DFT (r2SCAN) run on amorphous-phase InGaZnO4, O atom (bonded to 2 Ga and 1 Zn; to 2 Ga and 2 Zn without the defect; 2.24 Å from the defect) at an O vacancy (charge +2; the missing O was bonded to 2 Ga and 1 Zn; nearest metals Zn at 1.8 Å, Ga at 2.2 Å, Ga at 2.3 Å, Zn at 2.9 Å and Zn at 3.4 Å) (remark: such values missed their lab check; a learned potential made the glass) finished: oxygen-17 quadrupolar coupling C_Q = 5.30 MHz, EFG asymmetry parameter η = 0.15